First-principles data

crystal, system, theory, remark, result
a-InGaZnO₄ at a low density of 5.53 g/cm³, "In atom (bonded to 5 O at 2.06 to 2.26 Å), sample 1, generated by quenching, no defect introduced", LAK on r²SCAN geometries, "such values missed their lab check, which had only other elements; a learned potential made the glass", ¹¹⁵In NQCC (C_Q) -150 MHz
non-crystalline In–Ga–Zn oxide with [In]:[Ga]:[Zn] = 2:1:1, "In atom (bonded to 5 O at 2.07 to 2.26 Å), sample 3, generated by quenching, no defect introduced", r²SCAN with semicore states, "such values missed their lab check, which had only other elements; a learned potential made the glass", ¹¹⁵In NQCC (C_Q) -75 MHz
amorphous form of In₂O₃, "In atom (neighbours O at 2.02, 2.08, 2.12, 2.20 and 2.24 Å; nearest metal In at 3.22 Å; 2.21 Å from the defect) at an O vacancy (charge +2; the missing O was bonded to 3 In; nearest metals In at 2.2 Å, In at 2.4 Å, In at 2.6 Å, In at 3.2 Å and In at 3.6 Å)", LAK on r²SCAN geometries, "such values missed their lab check, which had only other elements; a learned potential made the glass", ¹¹⁵In NQCC (C_Q) -261 MHz; electric field gradient asymmetry parameter 0.59
amorphous In-Ga-Zn oxide (In:Ga:Zn = 4:2:3), "In atom (with a share of the trapped electrons; neighbours O at 2.09, 2.19, 2.26 and 2.32 Å; nearest metal Ga at 2.65 Å; 1.73 Å from the defect) at an O vacancy (charge 0; the missing O was bonded to 1 In and 2 Ga; nearest metals Ga at 1.5 Å, In at 1.7 Å, Ga at 2.9 Å, In at 3.0 Å and Zn at 3.2 Å)", r2SCAN meta-GGA, "such values missed their lab check, which had only other elements; a learned potential made the glass", ¹¹⁵In NQCC (C_Q) -344 MHz; electric field gradient asymmetry parameter 0.05
non-crystalline In–Ga–Zn oxide with [In]:[Ga]:[Zn] = 2:2:1, "In atom (bonded to 6 O at 2.05 to 2.46 Å), sample 2, generated by quenching, no defect introduced", r²SCAN with semicore states, "such values missed their lab check, which had only other elements; a learned potential made the glass", ¹¹⁵In NQCC (C_Q) 327 MHz
amorphous In-Ga-O with In:Ga = 2:1, "In atom (bonded to 5 O; 3.28 Å from the defect) at interstitial H (charge -1; as a hydroxyl; nearest metals Ga at 2.4 Å, In at 2.7 Å, In at 2.8 Å, In at 2.8 Å and In at 3.2 Å)", HSE06 on r²SCAN geometries, "such values missed their lab check, which had only other elements; a learned potential made the glass; it may ionize in a larger cell; metals trap two of the electrons, and in HSE06 such forms are almost never as stable as charge +1", ¹¹⁵In NQCC (C_Q) 272 MHz
amorphous In-Ga-Zn oxide (In:Ga:Zn = 10:1:1), "In atom (bonded to 5 O; to 6 O without the defect; 1.91 Å from the defect) at an O vacancy holding one H (charge -1; as H on metal; the missing O was bonded to 4 In; nearest metals In at 1.7 Å, In at 1.9 Å, In at 2.2 Å, In at 3.1 Å and In at 3.7 Å)", LAK on r²SCAN geometries, "such values missed their lab check, which had only other elements; a learned potential made the glass; it may ionize in a larger cell; metals trap two of the electrons, and in HSE06 such forms are almost never as stable as charge +1", ¹¹⁵In NQCC (C_Q) -239 MHz
amorphous In-Zn-O with In:Zn = 5:1, "In atom (bonded to 5 O; 3.04 Å from the defect) at interstitial H (charge -1; as a hydroxyl; nearest metals In at 2.5 Å, In at 2.6 Å, In at 2.6 Å, In at 2.7 Å and In at 3.0 Å)", HSE06 on r²SCAN geometries, "such values missed their lab check, which had only other elements; a learned potential made the glass; it may ionize in a larger cell; metals trap two of the electrons, and in HSE06 such forms are almost never as stable as charge +1; includes a lasting rearrangement of the glass", ¹¹⁵In NQCC (C_Q) 296 MHz
amorphous In-Zn-O with In:Zn = 1:1, "In atom (bonded to 6 O; 3.81 Å from the defect) at interstitial H (charge -1; as H on metal; nearest metals In at 1.7 Å, In at 1.9 Å, In at 2.7 Å, In at 2.8 Å and In at 3.4 Å)", r2SCAN meta-GGA, "such values missed their lab check, which had only other elements; a learned potential made the glass; usually not the lowest form at this charge", ¹¹⁵In NQCC (C_Q) 244 MHz; electric field gradient asymmetry parameter 0.25
amorphous In-Ga-Zn oxide (In:Ga:Zn = 4:1:1), "In atom (bonded to 6 O; 2.67 Å from the defect) at an O vacancy (charge +2; the missing O was bonded to 3 In and 1 Zn; nearest metals Zn at 2.1 Å, In at 2.4 Å, In at 2.7 Å, In at 2.8 Å and Ga at 3.2 Å)", r2SCAN meta-GGA, "such values missed their lab check, which had only other elements; a learned potential made the glass; includes a lasting rearrangement of the glass", ¹¹⁵In NQCC (C_Q) 135 MHz; electric field gradient asymmetry parameter 0.43
non-crystalline In–Ga–Zn oxide with [In]:[Ga]:[Zn] = 3:1:2, "In atom (bonded to 5 O at 2.02 to 2.25 Å), sample 4, generated by quenching, no defect introduced", r²SCAN with semicore states, "such values missed their lab check, which had only other elements; a learned potential made the glass", ¹¹⁵In NQCC (C_Q) -215 MHz
amorphous In-Zn-O with In:Zn = 2:1, "In atom (neighbours O at 2.01, 2.06, 2.12, 2.25 and 2.29 Å; nearest metal Zn at 3.02 Å; 2.56 Å from the defect) at interstitial H (charge +1; as a hydroxyl; nearest metals Zn at 2.3 Å, In at 2.6 Å, In at 2.7 Å, In at 2.8 Å and In at 2.8 Å)", r2SCAN meta-GGA, "such values missed their lab check, which had only other elements; a learned potential made the glass", ¹¹⁵In NQCC (C_Q) -288 MHz; electric field gradient asymmetry parameter 0.32